DFT results

[r2SCAN] ScAgSe₂ in P3m1: atomic volume = 24 Å³ per atom
[r2SCAN] KInSe₂ in R-3m: hole effective mass (harmonic mean over directions) = 0.581 m₀, polycrystalline shear modulus in the Voigt-Reuss-Hill approximation = 21.73 GPa, E_Hill = 55.40 GPa, elastic tensor component C11 = 73.77 GPa, elastic tensor component C12 = 32.81 GPa
[r2SCAN] Sc₂InGaO₆ in R3, uniaxial strain ε = +0.75% along [11-20]: atomic volume = 12 Å³ per atom
[PBEsol] TiTa₂C in Cmmm: atomic volume = 15 Å³ per atom